CsH2P (Cm) / DFT (r2SCAN) / average distance from the P site to its 2 nearest neighbors 1.431 angstrom
monoclinic rubidium potassium gold phosphide RbKAuP (P2$_1$/m) / DFT (r2SCAN) / average distance from the P site to its 2 nearest neighbors 2.404 angstrom